Computed values

Formula; Case; Method; Remark; Result
adsorbed CH2C(O)CHC(CH)O on Rh(111) with preadsorbed I at 3.0 atoms/nm²; 1.01 nm² cell; rev-vdW-DF2; this method missed its lab check on clean surfaces; "formation energy relative to CH4(g), H2O(g) and H2(g) 5.65 eV; adsorption energy difference from the bare surface (positive if weaker) 0.11 eV"
the gas-phase dissociation NMe → N + CH3; -; ωB97M-V//ωB97X-D3(BJ); not checked against measurements; bond dissociation energy (BDE) at 0 K 3.24 eV
diffusion of the interstitial H in bulk rock-salt TiN; -; RPBE; not checked against measurements; activation energy for migration 0.19 eV
amorphous SiO2 with 4.1 OH per nm²; "C atom (in a molecule with no bond to the surface; bonded to 3 H and C) of intact adsorbed Si(nPr)(OMe)3, coverage 0.69 per nm²"; PBEsol ΔSCF on r²SCAN+rVV10 geometries; "not checked against measurements; one small patch, and a learned potential made the glass; the surface is metastable, as it has a lower form"; core-level C 1s binding-energy shift (relative to C bonded to 3 H and C in gaseous Si(nPr)(OMe)3) -1.04 eV
Cu_6 cluster adsorbed on a freestanding MoS2 monolayer with a top-side S vacancy concentration of 1/16; lowest form found, unreacted with the surface; PBEsol; the same calculation in r2SCAN+rVV10 missed its lab check; "energy per atom relative to the bulk metal 1.05 eV; Eb/n relative to isolated gas-phase atoms (positive = bound) 3.03 eV"
the reaction NH3* → NH2* + H* on Si-terminated NiSi2(111); -; RPBE//rev-vdW-DF2; not checked against measurements; energy of reaction with all species adsorbed separately -0.27 eV
the gas-phase reaction CrO2(OiPr)2 → CrO2H(OiPr) + Me2CO; -; transition-state theory on r²SCAN-D4//PBE0-D3(BJ); not checked against measurements; "log10 of the first-order rate coefficient at the high-pressure limit, in s⁻¹, at 200 °C -8.3; log10 of the first-order rate coefficient at the high-pressure limit, in s⁻¹, at 300 °C -4.4; log10 of the first-order rate coefficient at the high-pressure limit, in s⁻¹, at 400 °C -1.7"
amorphous gallium-zinc oxide (1:2 Ga:Zn); "O vacancy (charge +1; the missing O was bonded to 2 Ga and 1 Zn; nearest metals Ga at 1.7 Å, Ga at 1.7 Å, Zn at 2.2 Å, Zn at 2.7 Å and Zn at 3.6 Å)"; HSE06 on r²SCAN geometries; "not checked against measurements; a learned potential made the glass; this form is never the stable one in HSE06"; "standard deviation σ of the entire In, Ga and H hyperfine pattern in ESR 37.8 mT; overall ESR hyperfine broadening from In, Ga and H nuclei (standard deviation σ, single dominant nucleus excluded) 15.4 mT; spin delocalization (participation ratio, fraction of the ~160-atom cell) 0.059"